Computed values

Compound	Symmetry	Functional	Result
CoAlW2O8	P-1	r2SCAN+U shifted to the HSE06 gap	refractive index n (λ → ∞) 2.40; optical dielectric constant 5.75; n(589 nm) 2.47; double refraction at long wavelengths 0.118; birefringence (λ = 589 nm) 0.147; direct absorption onset at α = 1 μm⁻¹ 1.21 eV
Li₄O₃H₃Br	No. 11	r2SCAN shifted to the HSE06 gap	refractive index n (λ → ∞) 1.53; optical dielectric constant 2.33; n(589 nm) 1.54; double refraction at long wavelengths 0.012; birefringence (λ = 589 nm) 0.012; Abbe number Vd 50